| crystal | symmetry | functional | electronic density of states near the Fermi level (within about 0.4 eV) [states/eV per atom] | largest local spin magnetic moment μ_spin [μB] | orbital moment of the most magnetic element [μB] |
|---|---|---|---|---|---|
| Pt₅NiAs | No. 123 | GGA-PBEsol | 1.061 | 0.756 | -0.003 |